transition-state theory on HSE06-D3(BJ)//r2SCAN+rVV10 run on otherwise H-covered Si(001)-2×1 with rebonded SB steps, reaction SiHCl3(g) → SiCl3* + H* (dissociative adsorption) at two neighbouring rebonded atoms at a step's foot (bare Si and bare Si), 4.73 nm² cell (remark: r2SCAN+rVV10 missed its lab check on barriers) finished: base-10 logarithm of the per-site rate (s⁻¹, per free site) of barrier crossing from the gas at 1 Torr and 600 °C = 4.4, base-10 logarithm of the per-site rate (s⁻¹, per free site) of barrier crossing from the gas at 1 Torr and 800 °C = 4.0, base-10 logarithm of the per-site rate (s⁻¹, per free site) of barrier crossing from the gas at 1 Torr and 1000 °C = 3.8
transition-state theory on HSE06-D3(BJ)//r2SCAN+rVV10 run on α-cristobalite SiO₂(101) with 4.9 single Si-OH groups per nm², reaction O-Hf(C5H5)(NMe2)2* + H2O → O-Hf(NMe2)2(OH)* + CpH (co-reactant's ligand exchange; following O-H* + HfCp(NMe2)3 → O-Hf(C5H5)(NMe2)2* + HNMe2; the grafted Hf is bonded to one O of the surface), 1.63 nm² simulation cell (remark: r2SCAN+rVV10 missed its lab check on barriers; a higher saddle may lie on the way) finished: base-10 logarithm of the per-site rate (s⁻¹, per free site) of barrier crossing from the gas at 1 Torr and 100 °C = -2.2, base-10 logarithm of the per-site rate (s⁻¹, per free site) of barrier crossing from the gas at 1 Torr and 200 °C = -1.2, base-10 logarithm of the per-site rate (s⁻¹, per free site) of barrier crossing from the gas at 1 Torr and 300 °C = -0.6, base-10 logarithm of the per-site rate (s⁻¹, per free site) of barrier crossing from the gas at 1 Torr and 400 °C = -0.1, log₁₀ of the first-order rate constant for reaction from the adsorbed state, in s⁻¹, at 100 °C = -0.6, log₁₀ of the first-order rate constant for reaction from the adsorbed state, in s⁻¹, at 200 °C = 2.3